{"formula": "hydroxylated β-Ga2O3(010) at a terminal OH coverage of 5.8 nm⁻² and a bridging OH coverage of 5.8 nm⁻²", "case": "surface Ga atom (bonded to 4 O, and to O of the adsorbate; 1.9 Å below the adsorbate-free surface's top heavy atom) beside the adsorbed product of the step OH* + EtOH → OEt* + H2O, adsorbate coverage of 0.73 per nm²", "xc": "r2SCAN ΔSCF on r2SCAN+rVV10 geometries", "remark": "its lab check passed, but had no case like this; its calibration, in a metal, may not carry over; the product may have lower forms", "Ga 2p3/2 binding energy (referenced to the vacuum level of the adsorbate-free surface, calibrated to one measured line) [eV]": 1122.57}
{"formula": "clean GaN(10-10)", "case": "surface Ga atom (bonded to 3 N, and to N of the adsorbate; level with the adsorbate-free surface's top heavy atom) beside reacted SiH3(NiPr2) (split into C6H16NSi (on Ga and N) and H (on Ga)), adsorbate coverage of 1.01 per nm²", "xc": "HSE06 ΔSCF on r2SCAN+rVV10 geometries", "remark": "its lab check passed, but had no case like this; its calibration, in a metal, may not carry over; other products may be lower", "Ga 2p3/2 binding energy (referenced to the vacuum level of the adsorbate-free surface, calibrated to one measured line) [eV]": 1122.00}
{"formula": "clean GaAs(110)", "case": "surface Ga atom (bonded to 3 As, and to Cl of the adsorbate; 0.2 Å below the adsorbate-free surface's top heavy atom) beside reacted Cl2 (split into Cl (on As) and Cl (on Ga)), adsorbate coverage of 0.74 per nm²", "xc": "r2SCAN ΔSCF on r2SCAN+rVV10 geometries", "remark": "its lab check passed, but had no case like this; its calibration, in a metal, may not carry over; other products may be lower", "Ga 2p3/2 binding energy (referenced to the vacuum level of the adsorbate-free surface, calibrated to one measured line) [eV]": 1121.96}